Calculated properties

Calculations on Sc2TeO6 (space group P321) with r²SCAN yield a 11 component of the elastic stiffness tensor in Voigt notation of 270 GPa, a 12 component of the elastic stiffness tensor in Voigt notation of 115 GPa, a 13 component of the elastic stiffness tensor in Voigt notation of 129 GPa, a 33 component of the elastic stiffness tensor in Voigt notation of 224 GPa, a 44 component of the elastic stiffness tensor in Voigt notation of 81.5 GPa and a 14 component of the elastic stiffness tensor in Voigt notation of -1.5 GPa.
With r2SCAN+rVV10, we obtain for Ca4PBr5 (space group C2/m) a conduction-band effective mass of 0.56 m₀.
With r²SCAN, we obtain for Sc5HfAl2 (space group Pbam) a net spin moment of 0.44 Bohr magnetons per atom.
Calculations on CaPtAuIn2 (space group P4/nmm) with r²SCAN yield an average Ca Bader charge of 1.47 e, an average Pt Bader charge of -1.55 e, an average Au Bader charge of -0.79 e and an average In Bader charge of 0.44 e.